Computed values

r2SCAN on HSE06 geometries run on baddeleyite-type hafnium oxide, C_O-F_O complex, charge +2, spin 1/2, on the O site with 3 Hf at a mean 2.08 Å and the O site with 3 Hf at a mean 2.08 Å, about C1 symmetry, nucleus: Hf with 7 O at 2.03 to 2.23 Å, 3.14 Å from the atom with the most spin (remark: the isotropic part lacks core polarization) finished: isotropic ¹⁷⁷Hf hyperfine coupling a = 28.9 MHz, axial ¹⁷⁷Hf hyperfine coupling b (A∥ = a + 2b) = 1.89 MHz